{"formula": "hexagonal Hf₆NiGa₂", "sg": "P-62m", "xc": "r2SCAN", "heat of formation [eV/atom]": -0.42}